Simulation summary

## Pt (R-3m)
MS-B86bl results
density of states within about 0.2 eV of the Fermi level: 1.742 states/eV per atom
mean Fermi velocity: 3.708 10⁵ m/s

## tetragonal MnFe4Pd2Ni (P4/mmm, tetragonal)
PBEsol+DMFT results
largest lasting moment of a d shell in the paramagnet: 3.379 μB
largest instantaneous moment of a d shell: 3.592 μB

## orthorhombic WMoO5 (Pmma, orthorhombic)
PET-MAD-S 1.6 (machine-learned potential) results
lowest optical phonon at the zone centre (negative if imaginary): -223.1 cm⁻¹

## orthorhombic Au3NbTe4 (Imm2, orthorhombic)
r2SCAN results
volume: 29 Å³/atom

## orthorhombic Hg3TeSe2 (Cmc2_1, orthorhombic), -1% uniaxial strain along [001]
LDA results
calculated band gap: 0.0 eV

## trigonal VWS3Se (P3m1, trigonal)
r²SCAN+D3(BJ) results
calculated band gap: 0.0 eV

## PbZrSe3 (Amm2)
HSE06 results
calculated band gap: 0.6 eV

## Si3N (Cmmm)
HSE06 results
remark: doubtful: it includes the strain energy of another functional's geometry
formation energy: 0.6 eV/atom